Calculated properties

formula; system; theory; remark; result
free pair of neutral argon and cadmium atoms; for the lowest state found, signed by the polarity of the cadmium end; scalar-relativistic r2SCAN; -; "dipole moment (2.2 Å apart) -3.13 D; dipole moment (2.4 Å apart) -2.46 D; dipole moment (2.6 Å apart) -1.85 D; dipole moment (2.8 Å apart) -1.34 D; dipole moment (3 Å apart) -0.95 D; dipole moment (3.25 Å apart) -0.60 D"
bare Si(100), with buckled dimers (p(2×2)); "C atom (bonded to 3 H and Si; one of 3 alike) of intact adsorbed SiHMe3, coverage 0.85 per nm²"; r2SCAN ΔSCF on r2SCAN+rVV10 geometries; its lab check passed, but had no case like this; core-level C 1s binding energy (from the vacuum level of the adsorbate-free surface, calibrated to one measured line) 289.54 eV